Simulation summary

Task: estimate the r2SCAN+rVV10 result for IrNb3Mo2Te8 (P1, no. 1).
Answer: average volume per atom 26.5 Å³ per atom

Task: estimate the r2SCAN meta-GGA result for LiCuP2N4 (P222_1, no. 17).
Answer: formation enthalpy -0.62 eV/atom

Q: What does r2SCAN meta-GGA give for Y4Sc2O9 (C2/m, no. 12)?
A: The total magnetic moment per atom is 0.00 μB/atom.

Task: estimate the HSE06 hybrid DFT result for HgPdO2 (P2_1/c, no. 14).
Answer: calculated minimum direct band gap 2.64 eV

Q: What does r2SCAN meta-GGA give for Cs3AuI2 (P-3m1, no. 164)?
A: The lightest principal electron mass is 0.31 m₀, the electron effective mass in the heaviest direction is 0.90 m₀, the energy of the next band above the CBM at the same k-point, relative to the CBM is 0.41 eV, the minimum energy separation to the next conduction band for states near the CBM is 0.32 eV, the energy of the lowest opposite-spin conduction state above the conduction band minimum is 0.00 eV and the minimum eigenvalue of the hole effective-mass tensor is 2.34 m₀.

Q: What does r2SCAN meta-GGA give for TiPd3 (I4/mmm, no. 139)?
A: The D_calc is 10.27 g/cm3, the formation energy with respect to competing phases is 42 meV per atom, the E_coh per atom is 4.86 eV/atom and the DOS at E_F is 0.44 per eV per atom.

Q: What does r2SCAN meta-GGA give for Zr15Ni16Sn14Sb2 (I-42m, no. 121)?
A: The bulk modulus K is 127 GPa.

Task: estimate the r2SCAN meta-GGA result for BeSnAs2 (Pna2_1, no. 33).
Answer: formation enthalpy -0.24 eV/atom

Q: What does HSE06 hybrid DFT give for mercury(II) hydroxide fluoride (Hg(OH)F) (P2_12_12_1, no. 19)?
A: The calculated energy gap is 2.71 eV.

Task: estimate the r2SCANh result for HgTi15O32 (C2/m, no. 12) (spin-restricted).
Answer: formation enthalpy -3.10 eV/atom

Task: estimate the the study of adsorption in HSE06 (starting from r2SCAN's structures) result for the ZnFe2(SeO4)4(001) surface (P-1, no. 2).
Answer: ΔE_ads(H2O) at the HSE06 level -0.89 eV, ΔE_ads(NH3) at the HSE06 level -1.33 eV and ΔE_ad(H2O) − ΔE_ad(NH3) from hybrid DFT (HSE06) 0.44 eV

Task: estimate the r2SCANh result for Lu15AlTi8O40 (P1, no. 1).
Answer: total magnetic moment per atom 0.00 μB/atom